First-principles data

PBEsol gives monoclinic YBiO<sub>4</sub> (P2/c) a shear sound speed (polycrystalline) of 2.443 km/s and a θ<sub>D</sub> from the mean sound velocity of 347.5 K.